First-principles data

Task: estimate the r2SCAN result for Sr2Ir4GaSi3 (P-4m2).
Answer: hyperbolic bandwidth 0.00 eV and mean ε2 over 800–2500 nm (interband only, no Drude term) 35

Task: estimate the r2SCAN result for Sc3Ir (No. 63).
Answer: hyperbolic bandwidth 0.00 eV and mean ε2 over 800–2500 nm (interband only, no Drude term) 37

Task: estimate the r2SCAN result for SmPtSi (No. 109).
Answer: hyperbolic bandwidth 0.00 eV and mean ε2 over 800–2500 nm (interband only, no Drude term) 35

Task: estimate the r2SCAN result for CaLaRh4In2 (No. 187).
Answer: hyperbolic bandwidth 0.00 eV and mean ε2 over 800–2500 nm (interband only, no Drude term) 41

Task: estimate the r2SCAN result for BaSrPd2In2 (P-3m1).
Answer: hyperbolic bandwidth 0.00 eV and mean ε2 over 800–2500 nm (interband only, no Drude term) 28

Q: What does r2SCAN give for AgGaAl (No. 156)?
A: The hyperbolic bandwidth is 0.00 eV and the mean ε2 over 800–2500 nm (interband only, no Drude term) is 72.

Task: estimate the r2SCAN result for TbPtGa (No. 62).
Answer: hyperbolic bandwidth 0.00 eV and mean ε2 over 800–2500 nm (interband only, no Drude term) 41

Task: estimate the r2SCAN result for TiTaRh (Cmcm).
Answer: hyperbolic bandwidth 0.00 eV and mean ε2 over 800–2500 nm (interband only, no Drude term) 50

Task: estimate the r2SCAN+rVV10 result for Ca2AuBi (No. 123).
Answer: hyperbolic bandwidth 0.84 eV and mean ε2 over 800–2500 nm (interband only, no Drude term) 11

Task: estimate the r2SCAN result for Ca2NiPdN (No. 123).
Answer: hyperbolic bandwidth 0.78 eV and mean ε2 over 800–2500 nm (interband only, no Drude term) 13

Q: What does r2SCAN give for Sc4ZnS2 (No. 63)?
A: The hyperbolic bandwidth is 0.00 eV and the mean ε2 over 800–2500 nm (interband only, no Drude term) is 27.

Q: What does r2SCAN give for Mg5Au4Ge (No. 123)?
A: The hyperbolic bandwidth is 0.00 eV and the mean ε2 over 800–2500 nm (interband only, no Drude term) is 40.

Task: estimate the r2SCAN result for Cu6GaGe (P-6m2).
Answer: hyperbolic bandwidth 0.00 eV and mean ε2 over 800–2500 nm (interband only, no Drude term) 27

Q: What does r2SCAN give for InNb6Te8 (No. 174)?
A: The hyperbolic bandwidth is 0.32 eV and the mean ε2 over 800–2500 nm (interband only, no Drude term) is 9.4.

Q: What does r2SCAN give for Ca2Au4Al3 (No. 64)?
A: The hyperbolic bandwidth is 0.00 eV and the mean ε2 over 800–2500 nm (interband only, no Drude term) is 56.

Task: estimate the r2SCAN result for ordered Ca2Mg0.5Zn2.5 (No. 123).
Answer: hyperbolic bandwidth 0.00 eV and mean ε2 over 800–2500 nm (interband only, no Drude term) 19